Q: What does r2SCAN+rVV10 give for the reaction O-[C3H9Si]* + TiBr4 → O-TiBr3* + [C3H9Si]Br at a full inhibitor layer of (dimethylamino)trimethylsilane (bound by SiMe3(NMe2) + H* → SiC3H9* + C2H7N; 0.7 per nm²) on methylated amorphous SiO2 (a model of SiOCH), with 2.8 Si-CH3 and 1.4 OH per nm² (1.45 nm² cell) (remark: one patch of a glass that a learned potential made; the slab may have a lower form)?
A: The TS bond length of the reacting Si–Br pair is 2.75 Å, the TS bond length of the reacting Ti–O pair is 2.01 Å, the TS bond length of the reacting Si–O pair is 2.14 Å and the TS bond length of the reacting Ti–Br pair is 2.56 Å.